Calculations on a Zn atom (with a share of the trapped electrons; neighbours O at 1.95 and 2.27 Å; H at 1.75 Å; nearest metal Ga at 2.32 Å; 1.75 Å from the defect) at an O vacancy holding one H (charge -1; as H on metal; the missing O was bonded to 1 In and 2 Zn; nearest metals Zn at 1.9 Å, In at 2.4 Å, Zn at 2.8 Å, Ga at 3.2 Å and Ga at 3.4 Å) in amorphous InGaZnO4 with a low mass density of 5.24 g cm⁻³ with DFT (r2SCAN) (remark: not checked against measurements; a learned potential made the glass; metals trap two of the electrons, and in HSE06 such forms are almost never as stable as charge +1; without the cell's charged background, about 0.2 eV higher per unit of positive charge; with the core hole its sign may differ) yield an initial-state Zn 1s core-level shift (CLS) from the mean Zn binding energy in the defect-free film of 1.13 eV and a ΔE_B(Zn 1s, initial state) with respect to the same site in the defect-free cell of 1.07 eV.